Calculated properties

Calculations on a Si-for-Al substitution complexed with a N-for-O substitution in theta-Al2O3 in C2/m with DFT (r2SCAN) yield a lowest total energy found for defects 3.28 Å apart minus that of the nearest pair in the 0 charge state of 0.81 eV, a lowest total energy found for defects 3.42 Å apart minus that of the nearest pair in the 0 charge state of 0.85 eV, a lowest total energy found for defects 4.1 Å apart minus that of the nearest pair in the 0 charge state of 0.80 eV, a lowest total energy found for defects 4.21 Å apart minus that of the nearest pair in the 0 charge state of 0.77 eV, a lowest total energy found for defects 4.23 Å apart minus that of the nearest pair in the 0 charge state of 0.88 eV and a lowest total energy found for defects 4.39 Å apart minus that of the nearest pair in the 0 charge state of 0.86 eV.
Calculations on B on Ga's site next to N on As's site in zinc-blende GaAs in F-43m with DFT (r2SCAN) yield a lowest total energy found for defects 4.7 Å apart minus that of the nearest pair in the 0 charge state of -0.66 eV.
Calculations on Li on Ga's site next to Si on Ga's site in wurtzite GaN in P63mc with DFT (r2SCAN) yield a lowest total energy found for defects 4.5 Å apart minus that of the nearest pair in the -1 charge state of 0.38 eV.
Calculations on an O vacancy complexed with a C-for-O substitution in baddeleyite-type HfO2 with DFT (r2SCAN) yield a lowest total energy found for defects 3.56 Å apart minus that of the nearest pair in the 0 charge state of 1.17 eV, a lowest total energy found for defects 4.03 Å apart minus that of the nearest pair in the 0 charge state of 0.71 eV, a lowest total energy found for defects 4.17 Å apart minus that of the nearest pair in the 0 charge state of 1.03 eV, a lowest total energy found for defects 4.26 Å apart minus that of the nearest pair in the 0 charge state of 0.68 eV, a lowest total energy found for defects 4.61 Å apart minus that of the nearest pair in the 0 charge state of 1.18 eV and a lowest total energy found for defects 4.72 Å apart minus that of the nearest pair in the 0 charge state of 1.22 eV.